Computed values

PtSi4 (space group #68) by SevenNet-l3i5 (machine-learned potential) (remark: without LO-TO splitting) -> highest optical phonon frequency at Γ 349 cm^-1
NiPt2CoFe6 (space group #99) by PBEsol+DMFT -> largest paramagnetic-state d-shell local moment at long times 2.741 Bohr magnetons, largest instantaneous d-shell magnetic moment 2.918 Bohr magnetons
Na2ZnSnCl6 (space group R3) by GW (G0W0 from HSE06) -> calculated smallest direct gap 5.375 eV
AlB2-type TiB2 (space group P6/mmm) by HSE06 hybrid DFT -> calculated band gap 0.0 eV [expt.: band gap 0 eV (a metal, no gap)]
PbSi5 (space group #42) by r2SCAN meta-GGA -> V/N 24 Å³ per atom
Cd2Cu3AsO6 (space group #12) by MACE-MPA-0 (machine-learned potential) -> lowest Γ-point phonon frequency excluding acoustic modes (imaginary reported as negative) 36.44 cm^-1
Ni4CoMn3 (space group #139) by DFT (PBEsol) -> V/N 11 Å³ per atom
wurtzite CdS (space group P63mc), +1% uniaxial strain along [1-100], other dimensions held by mBEEF -> electron effective mass 0.18 m0 [expt.: unstrained CdS (P63mc): electron mass 0.2 m_e (0 K)]
Ni3Ti (space group #59) by HSE06 hybrid DFT -> average DOS within approximately ±0.2 eV of the Fermi level 0.263 states/eV per atom
FeMnPt4Ni4 (space group P4mm) by r2SCAN meta-GGA (remark: not the ground state) -> net magnetic moment μ 1.2 μ_B/atom
Mo2ZrSe4Te2 (space group #8), (010) biaxial strain, ε_∥ = +3%, ε_⊥ = 0 by r2SCAN meta-GGA -> average DOS within approximately ±0.2 eV of the Fermi level 0.456 states/eV per atom
Cd2PbSSe2 (space group #44) by r2SCAN meta-GGA -> formation energy per atom -0.6 eV per atom
In2AlGaTe4 (space group Cm) by PET-OMAD-S (machine-learned potential) -> V/N 29 Å³ per atom
CuPt8 (space group #139) by r2SCAN+SOC -> average DOS within approximately ±0.2 eV of the Fermi level 1.133 states/eV per atom
LiCN (space group Pnma) by HSE06 hybrid DFT -> calculated band gap 7.4 eV
Co2Pt3Cu2 (space group R3m) by PET-OMat-S (machine-learned potential) (remark: without LO-TO splitting) -> highest optical phonon frequency at Γ 257 cm^-1